DFT results

Q: What does DFT-PBEsol give for SmTi2AlN (space group P4/mmm, tetragonal) (external pressure of 3 GPa)?
A: The near-Fermi-level density of states (DOS, window half-width ≈ 0.2 eV) is 1.807 states/eV per atom, the spin polarization near EF is 58.25 % and the largest on-site spin moment is 5.257 Bohr magnetons.

Q: What does AM05 give for VCo2Pt (space group P4/mmm)?
A: The near-Fermi-level density of states (DOS, window half-width ≈ 0.2 eV) is 0.719 states/eV per atom, the average Fermi velocity is 2.688 10⁵ m/s, the spin polarization near EF is -9.40 % and the largest on-site spin moment is 0.448 Bohr magnetons.

Task: estimate the LAK result for Sr2Au3AlGe4 (space group P-4m2, tetragonal).
Answer: near-Fermi-level density of states (DOS, window half-width ≈ 0.2 eV) 0.282 states/eV per atom

Task: estimate the DFT-PBEsol result for Y3Pt2Ag3 (space group P-62m).
Answer: near-Fermi-level density of states (DOS, window half-width ≈ 0.2 eV) 0.675 states/eV per atom

Task: estimate the optB88-vdW+U result for ScPt2Zn2 (space group P4/mmm, tetragonal).
Answer: near-Fermi-level density of states (DOS, window half-width ≈ 0.2 eV) 0.544 states/eV per atom

Task: estimate the DFT-HSE06 result for NbSb (space group P213, cubic).
Answer: near-Fermi-level density of states (DOS, window half-width ≈ 0.2 eV) 0.585 states/eV per atom, arithmetic mean of the Voigt and Reuss shear moduli 83.06 GPa, E_VRH 211.0 GPa, C11 268.4 GPa, C12 95.35 GPa and C44 80.84 GPa

Q: What does LDA (VWN) give for Mn2CoIn (space group F-43m, cubic) (+3.6% equibiaxial strain in (001)) (remark: doubtful)?
A: The near-Fermi-level density of states (DOS, window half-width ≈ 0.2 eV) is 0.741 states/eV per atom, the average Fermi velocity is 1.896 10⁵ m/s, the spin polarization near EF is -4.06 % and the largest on-site spin moment is 3.042 Bohr magnetons.

Q: What does vdW-DF-cx give for Ag5Zn2 (space group P-1, triclinic)?
A: The near-Fermi-level density of states (DOS, window half-width ≈ 0.2 eV) is 0.266 states/eV per atom.